Computed values

At the PBEsol level, Pd3Ni3GeSi5 (P4mm) (remark: without LO-TO splitting) shows a highest optical phonon frequency at Γ of 409 1/cm.
At the PBEsol level, SrLi2Pd (Cmcm) (remark: without LO-TO splitting) shows a highest optical phonon frequency at Γ of 357 1/cm.
At the CHGNet 0.3.0 (machine-learned potential) level, an atomically thin sheet of ZrSiTe (remark: without LO-TO splitting) shows a highest optical phonon frequency at Γ of 355 1/cm.
According to MACE-MPA-0+D3(BJ) (machine-learned potential), Pb2Mg2S3Se (R3m) (remark: without LO-TO splitting) has a highest optical phonon frequency at Γ of 319 1/cm.
At the PET-OMat-S (machine-learned potential) level, YIn2AlN4 (C2/m) (remark: without LO-TO splitting) shows a highest optical phonon frequency at Γ of 606 1/cm.
According to MACE-MPA-0 (machine-learned potential), Pu (Fddd) (+3.6% (010) biaxial strain, out-of-plane dimension fixed) (remark: without LO-TO splitting) has a highest optical phonon frequency at Γ of 126 1/cm.
According to PET-MAD-S 1.6 (machine-learned potential), Ti3MoC3N (R3m) (remark: without LO-TO splitting) has a highest optical phonon frequency at Γ of 665 1/cm.
At the HSE06 level, Sr2AuSn (Amm2) (remark: without LO-TO splitting) shows a highest optical phonon frequency at Γ of 145 1/cm.